Simulation summary

[DFT (r2SCAN)] Ga2 La1 [P6/mmm, hexagonal], point defect H_i: H–host binding energy for a single guest atom = 0.41 eV, lattice volume expansion due to a single hydrogen interstitial = -0.7 Å^3, total magnetic moment of the cell with one extra H atom relative to the pristine cell = 0.00 μ_B
[PET-MAD, on structures that it relaxed and DFT didn't] Ga12 Ho4 Pd1 [Im-3m, cubic], (111) slab (remark: on (111), next to Ga and Ho): co-adsorption energy of neighbouring N2 fragments from a machine-learning interatomic potential at its own optimised geometries = -0.35 eV
[r²SCAN+rVV10] Au1 Bi2 [I4/mmm, tetragonal]: average volume per atom = 25.9 Å³/atom
[DFT (r2SCAN)] Cu2 Pt3 Sr1 [P6/mmm, hexagonal], (21-30) slab: γ_surf = 1.60 J/m2
[r²SCAN+U] β-Ni2As2O7 [C2/m, monoclinic]: modulus of rigidity (G) = 55 GPa, Young's modulus = 145 GPa
[DFT (r2SCAN)] Ta8Ir [I4/mmm]: density = 17.32 g/cm^3, ΔE vs. competing phases = 30 meV atom⁻¹, cohesive energy = 8.08 eV atom⁻¹, N(E_F) = 0.86 per eV per atom
[DFT (r2SCAN)] Tb2Zn2Ga3 [Cmcm], (103) surface: WF = 3.84 eV
[DFT (r2SCAN)] Au1 La3 Si3 [C2/m, monoclinic]: modulus of rigidity (G) = 47 GPa, Young's modulus = 118 GPa